Ga9Zn2Li3 in Immm, No. 71, (013) slab by r²SCAN (remark: on (013), with the saddle 0.36 eV below the gas) => H2O dissociation barrier starting from the gas-phase molecule at the r2SCAN level 0.00 eV
Pd5Hf in Cmmm, No. 65, (131) slab by r²SCAN (remark: on (131), with the saddle 0.71 eV below the gas) => H2O dissociation barrier starting from the gas-phase molecule at the r2SCAN level 0.00 eV
Nb5Ge3 in I4/mcm, No. 140, (213) slab by r²SCAN (remark: on (213), with the saddle 0.87 eV below the gas) => H2O dissociation barrier starting from the gas-phase molecule at the r2SCAN level 0.00 eV
LaZrN2 in R-3m, (10-14) surface by the study of a molecule's splitting in DFT (r2SCAN, on a path from the gas that only a learned potential relaxed) (remark: on (10−14)) => H2O dissociation barrier starting from the gas-phase molecule at the r2SCAN level 0.00 eV
Gd3Au2In3 in P-62m, (11-21) surface by r²SCAN (remark: on the In side of (11−21), with the saddle 0.53 eV below the gas) => H2O dissociation barrier starting from the gas-phase molecule at the r2SCAN level 0.00 eV
Ta2Ti3C4 in C2/m, No. 12, (31-2) slab by r²SCAN (remark: on (31−2), with the saddle 0.41 eV below the gas) => H2O dissociation barrier starting from the gas-phase molecule at the r2SCAN level 0.00 eV
Heusler Co2FeGe in Fm-3m, (110) surface by r²SCAN (remark: on (110), O next to Fe, H to Co and Fe) => H2O dissociation barrier starting from the gas-phase molecule at the r2SCAN level 0.19 eV, H2O dissociation barrier relative to the adsorbed molecule at the r2SCAN level 0.68 eV, r2SCAN TS energy for H2O dissociation relative to the gas-phase molecule and clean surface 0.191 eV
SnNa3Sb3 in P21/c, No. 14, (010) slab by r²SCAN (remark: on (010), with the saddle 0.03 eV below the gas) => H2O dissociation barrier starting from the gas-phase molecule at the r2SCAN level 0.00 eV
Ir2ZnSi in Fm-3m, (110) surface by r²SCAN (remark: on (110), O next to Si, H to Ir) => H2O dissociation barrier starting from the gas-phase molecule at the r2SCAN level 0.43 eV, H2O dissociation barrier relative to the adsorbed molecule at the r2SCAN level 0.89 eV, r2SCAN TS energy for H2O dissociation relative to the gas-phase molecule and clean surface 0.435 eV, adsorption energy ΔE_ads of H2O dissociated into neighboring fragments, calculated with r2SCAN -0.79 eV
InBi4Se7 in C2/m, No. 12, (001) slab by r²SCAN (remark: on the second side of (001), O next to Bi, H to Se) => H2O dissociation barrier starting from the gas-phase molecule at the r2SCAN level 0.83 eV, H2O dissociation barrier relative to the adsorbed molecule at the r2SCAN level 1.27 eV, r2SCAN TS energy for H2O dissociation relative to the gas-phase molecule and clean surface 0.825 eV, adsorption energy ΔE_ads of H2O dissociated into neighboring fragments, calculated with r2SCAN 0.65 eV
Fe2YGe2 in I4/mmm, No. 139, (103) slab by r²SCAN (remark: on (103), with the saddle 0.09 eV below the gas) => H2O dissociation barrier starting from the gas-phase molecule at the r2SCAN level 0.00 eV
TiIr in Cmmm, (110) surface by r²SCAN (remark: on (110), with the saddle 0.73 eV below the gas) => H2O dissociation barrier starting from the gas-phase molecule at the r2SCAN level 0.00 eV
RuGe2 in C2/m, No. 12, (10-1) slab by r²SCAN (remark: on (10−1), next to Ge) => H2O dissociation barrier starting from the gas-phase molecule at the r2SCAN level 0.13 eV, H2O dissociation barrier relative to the adsorbed molecule at the r2SCAN level 0.49 eV, r2SCAN TS energy for H2O dissociation relative to the gas-phase molecule and clean surface 0.13 eV, adsorption energy ΔE_ads of H2O dissociated into neighboring fragments, calculated with r2SCAN -0.88 eV
Ru3CoSc4 in I4/mmm, No. 139, (100) slab by the study of a molecule's splitting in DFT (r2SCAN, on a path from the gas that only a learned potential relaxed) (remark: on (100)) => H2O dissociation barrier starting from the gas-phase molecule at the r2SCAN level 0.00 eV
FeB-type zirconium monogermanide, (210) slab by r²SCAN (remark: on (210), with the saddle 0.21 eV below the gas) => H2O dissociation barrier starting from the gas-phase molecule at the r2SCAN level 0.00 eV
ordered W0.8Mo0.2 in I4/m, No. 87, (310) slab by r²SCAN (remark: on (310), with the saddle 0.24 eV below the gas) => H2O dissociation barrier starting from the gas-phase molecule at the r2SCAN level 0.00 eV
ZrZn2Ga in P4/mmm, (001) surface by r²SCAN (remark: on the ZrGa side of (001), with the saddle 0.23 eV below the gas) => H2O dissociation barrier starting from the gas-phase molecule at the r2SCAN level 0.00 eV
GaCo4Fe3 in P4/mmm, No. 123, (100) slab by r²SCAN (remark: on the FeCo side of (100), with the saddle 0.01 eV below the gas) => H2O dissociation barrier starting from the gas-phase molecule at the r2SCAN level 0.00 eV
La2Ir3Sn5 in Ibam, (010) surface by r²SCAN (remark: on (010), with the saddle 0.31 eV below the gas) => H2O dissociation barrier starting from the gas-phase molecule at the r2SCAN level 0.00 eV
Hf4ZrN4 in I4/m, (001) surface by r²SCAN (remark: on (001), with the saddle 0.61 eV below the gas) => H2O dissociation barrier starting from the gas-phase molecule at the r2SCAN level 0.00 eV
Cr3Si-type Nb3Sb, (211) slab by r²SCAN (remark: on (211), with the saddle 0.62 eV below the gas) => H2O dissociation barrier starting from the gas-phase molecule at the r2SCAN level 0.00 eV
Ga2Ir3Y in P6/mmm, No. 191, (20-21) slab by r²SCAN (remark: on (20−21), with the saddle 0.88 eV below the gas) => H2O dissociation barrier starting from the gas-phase molecule at the r2SCAN level 0.00 eV
Ti2NbTl in P4/mmm, (001) surface by r²SCAN (remark: on the Ti side of (001), with the saddle 0.71 eV below the gas) => H2O dissociation barrier starting from the gas-phase molecule at the r2SCAN level 0.00 eV
BiIn2Ce in P4/mmm, No. 123, (111) slab by r²SCAN (remark: on (111), with the saddle 0.06 eV below the gas) => H2O dissociation barrier starting from the gas-phase molecule at the r2SCAN level 0.00 eV